| crystal | system | functional | remark | energy barrier for the surface reaction from the adsorbed initial state [eV] | E_TS relative to the gas-phase reactant [eV] |
|---|---|---|---|---|---|
| reaction Ru(C2H5)Cp(CO)2* → Ru(C2H5)(CO)2* + (Cp)* on Ru(10-15) precovered with 11.8 H per nm² | A = 1.69 nm² | r2SCAN+rVV10//rev-vdW-DF2 | the same calculation in rev-vdW-DF2 missed its lab check on clean surfaces' barriers; the barrier may be too high, as the path starts above the reactants' lowest state; DFT didn't follow the whole path | 1.12 | -1.47 |